| formula | space group | system | observed | functional | remark | result |
|---|---|---|---|---|---|---|
| hexagonal WSi2(0001) | - | slab thickness = 11.1 Å | - | GGA-PBE | - | mean nearest-neighbour (NN) spacing 2.508 angstrom; slab thickness d between the centres of the outermost atoms 9.008 angstrom; shortest interatomic distance 2.441 angstrom |
| MgSnO2 | Pm, #6 | Al incorporated on the Sn sublattice (site 2 of 3), on 1 of 6 sublattice sites | - | mBJ | - | theoretical max. energy gap near E_F 1.391 eV; theoretical electronic gap between occupied and empty levels 0.378 eV |
| PdGe | - | slab model of the (001) surface, ≈10-Å-thick layer | - | r²SCAN+rVV10 | - | work function φ 4.70 eV |
| galena (PbS) | Fm-3m | (001) surface, 18.0 Å film | PbS (Fm-3m): ionisation energy 5 eV (photoemission threshold) | WC | - | valence band maximum below the vacuum level 4.45 eV |
| CoNiB(010) | Ima2, #46 | slab thickness = 7.5 Å | - | GGA-PBE | - | work function φ 4.28 eV |
| YNbO4 | P2/c | - | - | DFT-LDA | - | directional harmonic mean hole mass ⟨1/m_h*⟩⁻¹ 1.732 m₀ |
| InN(11-20) | - | slab thickness = 10.6 Å | InN (P63mc): electron affinity 5.8 eV | GGA-PBEsol | - | EA 5.03 eV |
| scheelite-type AgReO4 | - | neutral vacancy on the Ag sublattice, 48-site supercell, all Δμ = 0 relative to the elemental phases | - | r²SCAN | - | formation energy 1.87 eV |
| WMo(001) | P21/m, #11 | slab thickness = 10.4 Å | - | AM05 | - | DOS within ~0.2 eV of E_F 0.736 states/eV per atom |
| TaWS4 | P-6m2, #187 | I incorporated on the S sublattice (next to 3 Ta), on 1 of 16 sublattice sites | - | optB86b-vdW | doubtful: it includes the strain energy of another functional's geometry | substitutional energy 0.60 eV |
| Cd3F2Br4 | I4/mmm | (100) surface, 16.2 Å film | - | GGA-PBE | - | surface energy per unit area 0.07 J m⁻² |
| MgZn2S2Se | P3m1 | P substituting for Se, under +1.5% of biaxial strain in the (0001) plane (on the ordered crystal's own axes), 1 in 4 | - | GGA-PBE | - | substitutional energy 1.98 eV |
| Ti3MoAl2N2 | P3m1, #156 | O incorporated on the N sublattice (next to 6 Ti), on 1 of 8 sublattice sites | - | GGA-PBE | - | substitutional energy -1.22 eV |
| AuMnSn | F-43m, #216 | neutral vacancy on the Au sublattice, 24 atoms per supercell | - | r²SCAN | - | average outward breathing displacement of the defect's nearest neighbours -0.153 angstrom; displacement d_max of the most displaced host atom 0.169 angstrom |
| ZrTiSi2(110) | Pmn21, #31 | slab thickness = 9.7 Å | - | GGA-PBEsol | - | theoretical band gap 0.00 eV |
| GaAl2As3 | I-4m2 | (100) surface, 4.1 Å film | - | revPBE | doubtful: it includes the strain energy of another functional's geometry | surface energy per unit area 0.49 J m⁻² |
| SnSi3C4 | P3m1 | (11-20) surface, 8.0 Å film | - | HSE06@PBE | - | EA 4.43 eV |
| InSb | Cmcm | Zn substituting for In (next to 6 Sb), 1 in 12 | - | GGA-PBE | - | lattice parameter a 6.104 angstrom; b-axis length 6.174 angstrom; lattice constant c 18.51 angstrom; doped-site bond distance d_avg, averaged over the 6 nearest neighbours 3.118 angstrom; lattice volume change on a per-atom basis -1.473 % |
| In2GaAs3(100) | I-4m2, #119 | slab thickness = 4.2 Å | - | HSE03 | - | EA 3.66 eV |
| InGaNAs(11-20) | R3m, #160 | slab thickness = 5.4 Å | - | GGA-PBEsol | - | valence band maximum below the vacuum level 4.60 eV |
| LiAgCl2 | Pmn21, #31 | neutral Cl self-interstitial, 32-atom simulation cell, +0.5% equibiaxial strain parallel to (001) | - | r²SCAN | - | total spin magnetic moment of the cell 1 Bohr magnetons; largest local spin magnetic moment μ_spin 0.233 Bohr magnetons |
| vacancy-ordered double perovskite Rb2SnBr6 | Fm-3m | - | - | GGA-PBEsol | - | enthalpy of formation -1.38 eV atom⁻¹ |
| Zn3TeO6 | R3, #146 | neutral vacancy on the Zn sublattice (site 3 of 3), 40-site supercell, all Δμ = 0 relative to the elemental phases | - | GGA-PBEsol | - | formation energy 5.39 eV |
| ScInSiGeO7 | P1, #1 | P incorporated on the O sublattice (site 2 of 7), on 1 of 21 sublattice sites | - | GGA-PBE | - | total spin magnetic moment of the cell 1 Bohr magnetons; largest local spin magnetic moment μ_spin 0.329 Bohr magnetons |
| Ba2TiNbO6 | P4/mmm, #123 | - | - | r²SCAN | doubtful: it includes the strain energy of another functional's geometry | enthalpy of formation -3.23 eV atom⁻¹ |
| GaNbO4(001) | C2/m, #12 | slab thickness = 18.9 Å | - | GGA-PBEsol | - | theoretical min. direct gap 3.579 eV |
| NiCuAl | P3m1 | (11-20) surface, 6.6 Å film | - | GGA-PBE | - | work function φ 4.51 eV |
| Hf3SSe2Te3 | P3m1 | - | - | r²SCAN | - | DOS within ~0.4 eV of E_F 0.199 states/eV per atom |
| Ga2AlPAs2 | Pm | - | - | GGA-PBEsol | - | directional harmonic mean hole mass ⟨1/m_h*⟩⁻¹ 0.157 m₀ |
| Li2SnN2(10-11) | P-3m1, #164 | slab thickness = 10.1 Å | - | GGA-PBEsol | - | theoretical band gap 1.26 eV |
| δ-MoN | P63mc | W substituting for Mo (site 2 of 2), 1 in 16 | - | PET-OMat-S (machine-learned potential) | - | substitutional energy 0.42 eV |
| ThCr2Si2-type BaCo2As2 | - | - | - | GGA-PBE | - | DOS within ~0.2 eV of E_F 0.717 states/eV per atom; spin polarisation in the vicinity of the Fermi level 28.27 %; largest local spin magnetic moment μ_spin 0.493 Bohr magnetons |